| compound | space group | system | theory | result |
|---|---|---|---|---|
| GeHfS2Te2 | P-3m1, No. 164 | - | r2SCAN+rVV10 | density 6.489 g/cm³; mean distance to the nearest neighbour 2.667 Å; lattice constant a 3.664 Å; lattice constant c 12.55 Å; mean distance from the Hf site to its 6 nearest neighbours 2.836 Å |
| Y6O3N2 | C2/m | - | DFT-r2SCAN | density 5.849 g/cm³; mean distance to the nearest neighbour 2.368 Å; lattice constant a 5.960 Å; lattice constant b 10.32 Å; lattice constant c 5.970 Å; β of the conventional cell 109.5 ° |
| MgCu2In2S5 | P1, No. 1 | P1 order | DFT-r2SCAN | density 4.171 g/cm³; mean distance to the nearest neighbour 2.351 Å; lattice constant a 6.782 Å; lattice constant b 6.783 Å; lattice constant c 10.45 Å |
| Lu2Pt2In | P4/mbm, No. 127 | - | DFT-PBEsol | density 13.94 g/cm³; mean distance to the nearest neighbour 2.830 Å; lattice constant a 7.634 Å; lattice constant c 3.495 Å; mean distance from the Lu site to its 6 nearest neighbours 2.853 Å |
| IrNi7 | Fm-3m, No. 225 | +3% uniaxial strain along [001] | DFT-PBEsol | density 11.35 g/cm³; mean distance to the nearest neighbour 2.465 Å; shortest distance from Ir to its first shell of neighbours 2.465 Å; longest distance from Ir to its first shell of neighbours 2.516 Å; mean transverse strain -1.043 % |
| Ba6ScPbO2 | P4/mmm, No. 123 | P4/mmm order with 67% unlike pairs | DFT-r2SCAN | density 5.408 g/cm³; mean distance to the nearest neighbour 2.978 Å |
| ZrScGa4 | P6/mmm | - | DFT-r2SCAN | density 6.612 g/cm³; mean distance to the nearest neighbour 2.639 Å; lattice constant a 4.287 Å; lattice constant c 6.550 Å; mean distance from the Ga site to its 3 nearest neighbours 2.475 Å |
| Cd4S3 | R-3m, No. 166 | - | DFT-r2SCAN | density 6.060 g/cm³; mean distance to the nearest neighbour 2.721 Å; lattice constant a 3.810 Å; lattice constant c 35.70 Å; mean distance from the Cd site to its first shell of neighbours 2.723 Å |
| GeGa2S4 | C2/m, No. 12 | - | DFT-r2SCAN | density 4.070 g/cm³; mean distance to the nearest neighbour 2.389 Å; lattice constant a 13.24 Å; lattice constant b 3.719 Å; lattice constant c 6.052 Å; β of the conventional cell 111.3 ° |
| CdTiWO6 | P-31c, No. 163 | - | DFT-r2SCAN | density 6.666 g/cm³; mean distance to the nearest neighbour 1.972 Å; lattice constant a 5.136 Å; lattice constant c 9.600 Å; mean distance from the W site to its 6 nearest neighbours 1.924 Å |
| Lu5N3O3 | Pmm2 | - | DFT-r2SCAN | density 7.889 g/cm³; mean distance to the nearest neighbour 2.121 Å; lattice constant a 3.655 Å; lattice constant b 10.89 Å; lattice constant c 5.105 Å; mean distance from the Lu site to its 4 nearest neighbours 2.175 Å |
| TaNbRu3 | Cmmm | - | DFT-r2SCAN | density 12.24 g/cm³; mean distance to the nearest neighbour 2.623 Å; lattice constant a 4.491 Å; lattice constant b 15.53 Å; lattice constant c 4.490 Å |
| BaCr2O5 | Pmmn, No. 59 | - | DFT-PBEsol | density 4.846 g/cm³; mean distance to the nearest neighbour 1.851 Å; lattice constant a 3.927 Å; lattice constant b 10.27 Å; lattice constant c 5.459 Å; mean distance from the Ba site to its 8 nearest neighbours 2.785 Å |
| LiSeO4 | P-1, No. 2 | - | DFT-PBEsol | density 3.317 g/cm³; mean distance to the nearest neighbour 1.668 Å; lattice constant a 5.104 Å; lattice constant b 5.649 Å; lattice constant c 5.789 Å; mean distance from the Li site to its 6 nearest neighbours 2.261 Å |
| TaMnCoAl | F-43m | +0.8% biaxial strain in the (110) plane | DFT-HSE06 | density 10.38 g/cm³; mean distance to the nearest neighbour 2.546 Å; shortest distance from Al to its first shell of neighbours 2.545 Å; longest distance from Al to its first shell of neighbours 2.569 Å; strain normal to the (110) plane -0.431 % |
| RbBiSTe | R3m, No. 160 | - | DFT-PBEsol | density 5.781 g/cm³; mean distance to the nearest neighbour 3.036 Å; lattice constant a 4.320 Å; lattice constant c 24.21 Å; mean distance from the Rb site to its 6 nearest neighbours 3.460 Å |